First-principles data

Crystal, Space group, System, Method, Average DOS within approximately ±0.2 eV of the Fermi level [states/eV per atom]
rhombohedral dizirconium carbide(10-11) surface, R-3m, 11.3 Å thick film, WC, 0.706
monoclinic Rh3Cu7(110) surface, C2/m, 14.1 Å thick film, HSEsol, 0.472
hexagonal Ti4AlSnC2(11-20) surface, P-6m2, 7.7 Å thick film, DFT (PBEsol), 0.674
tetragonal Y5Sn3(101) surface, I4/mcm, 13.5 Å thick film, DFT (PBEsol), 1.175